DFT results

| Compound | Space group | Method | Result |
|---|---|---|---|
| C₁₆H₁₂N₂NiO₈S₄ | P1̄ | r²SCAN+rVV10 | mean Bader basin volume V_Bader of N 13.1 Å³; mean Bader basin volume V_Bader of H 4.4 Å³; mean Bader basin volume V_Bader of Ni 13.3 Å³; mean Bader basin volume V_Bader of C 8.7 Å³; mean Bader basin volume V_Bader of O 16.7 Å³; mean Bader basin volume V_Bader of S 26.4 Å³ |
| RbLiCu2(SO4)2(OH)·H2O | Cm | r²SCAN+U | mean Bader basin volume V_Bader of Rb 24.9 Å³; mean Bader basin volume V_Bader of Li 3.2 Å³; mean Bader basin volume V_Bader of Cu 11.8 Å³; mean Bader basin volume V_Bader of H 2.2 Å³; mean Bader basin volume V_Bader of S 3.6 Å³; mean Bader basin volume V_Bader of O 15.8 Å³ |
| Sm-Zn-Sn compound SmZnSn | P6₃/mmc | DFT-r2SCAN | mean Bader basin volume V_Bader of Sm 20.5 Å³; mean Bader basin volume V_Bader of Zn 18.9 Å³; mean Bader basin volume V_Bader of Sn 32.5 Å³ |
| lanthanum cobalt ruthenium phosphide (LaCoRuP₂) | I4̄m2 | DFT-r2SCAN | mean Bader basin volume V_Bader of La 21.5 Å³; mean Bader basin volume V_Bader of Co 11.5 Å³; mean Bader basin volume V_Bader of Ru 15.9 Å³; mean Bader basin volume V_Bader of P 17.9 Å³ |
| Ta2Be | I4/mcm | DFT-r2SCAN | mean Bader basin volume V_Bader of Ta 17.5 Å³; mean Bader basin volume V_Bader of Be 9.2 Å³ |
| LuOBr | P4/nmm | r²SCAN+rVV10 | mean Bader basin volume V_Bader of Lu 12.9 Å³; mean Bader basin volume V_Bader of O 11.6 Å³; mean Bader basin volume V_Bader of Br 33.6 Å³ |
| La2Ru2Al | Cmce | DFT-r2SCAN | mean Bader basin volume V_Bader of La 22.8 Å³; mean Bader basin volume V_Bader of Ru 26.6 Å³; mean Bader basin volume V_Bader of Al 11.9 Å³ |
| Co-Pt-Cu compound CoPt₁₂Cu₃ | P4/mmm | DFT-r2SCAN | mean Bader basin volume V_Bader of Co 9.6 Å³; mean Bader basin volume V_Bader of Pt 16.0 Å³; mean Bader basin volume V_Bader of Cu 9.9 Å³ |
| Pt12In3Sb | P4/mmm | DFT-r2SCAN | mean Bader basin volume V_Bader of Pt 17.2 Å³; mean Bader basin volume V_Bader of In 12.8 Å³; mean Bader basin volume V_Bader of Sb 14.8 Å³ |
| CuRuF5 | Imm2 | DFT-r2SCAN | mean Bader basin volume V_Bader of Cu 11.6 Å³; mean Bader basin volume V_Bader of Ru 11.4 Å³; mean Bader basin volume V_Bader of F 14.6 Å³ |
| Sr3TcH7 | P63/mmc | DFT-r2SCAN | mean Bader basin volume V_Bader of Sr 19.9 Å³; mean Bader basin volume V_Bader of Tc 17.9 Å³; mean Bader basin volume V_Bader of H 12.3 Å³ |
| RbAg(SO₄)₂ | P1̄ | DFT-r2SCAN | mean Bader basin volume V_Bader of Rb 25.8 Å³; mean Bader basin volume V_Bader of Ag 17.2 Å³; mean Bader basin volume V_Bader of S 3.7 Å³; mean Bader basin volume V_Bader of O 15.9 Å³ |
| CdC5ONH5Cl2 | C2/c | r²SCAN+rVV10 | mean Bader basin volume V_Bader of N 13.6 Å³; mean Bader basin volume V_Bader of H 5.5 Å³; mean Bader basin volume V_Bader of Cd 15.6 Å³; mean Bader basin volume V_Bader of C 10.0 Å³; mean Bader basin volume V_Bader of O 14.7 Å³; mean Bader basin volume V_Bader of Cl 31.2 Å³ |
| C16H11Cl4CsO6 | P-1 | r²SCAN+rVV10 | mean Bader basin volume V_Bader of Cs 35.3 Å³; mean Bader basin volume V_Bader of H 5.8 Å³; mean Bader basin volume V_Bader of C 8.9 Å³; mean Bader basin volume V_Bader of O 15.5 Å³; mean Bader basin volume V_Bader of Cl 31.0 Å³ |
| C₁₀H₁₀Cl₂N₂Pd | C2/c | r²SCAN+rVV10 | mean Bader basin volume V_Bader of N 12.0 Å³; mean Bader basin volume V_Bader of H 6.2 Å³; mean Bader basin volume V_Bader of Pd 18.3 Å³; mean Bader basin volume V_Bader of C 10.7 Å³; mean Bader basin volume V_Bader of Cl 31.6 Å³ |
| Sr₂InGeTe₅ | Cmc2₁ | r²SCAN+rVV10 | mean Bader basin volume V_Bader of Sr 20.7 Å³; mean Bader basin volume V_Bader of In 22.7 Å³; mean Bader basin volume V_Bader of Ge 20.9 Å³; mean Bader basin volume V_Bader of Te 42.1 Å³ |